Simulation summary

compound & symmetry & method & remark & E$_{mix}$ (ref. In$_{2}$Si$_{2}$O$_{7}$ and In$_{2}$Ge$_{2}$O$_{7}$, both P21/c) [meV/atom] \\
\hline
In$_{2}$SiGeO$_{7}$ & P2$_{1}$, no. 4 & r2SCAN+D3(BJ) & doubtful: the cell and its end members may not have kept one structure & 5.589 \\